1. bare Cu(111), surface Cu atom (bonded to 9 Cu, and to N of the adsorbate; 0.2 Å above the adsorbate-free surface's top heavy atom; one of 2 alike) beside intact adsorbed Sn(NMe2)4, coverage 0.67 per nm²: RPBE ΔSCF on r2SCAN+rVV10 geometries (remark: its lab check passed, but had no case like this; partly dissociated, with a bond stretched by over 18%; at best metastable, as a reacted form is lower) binding energy of the Cu 2p3/2 photoemission line (zero at the Fermi level, calibrated using one measured line) 932.50 eV, Cu 2p3/2 binding energy shift relative to the substrate peak -0.31 eV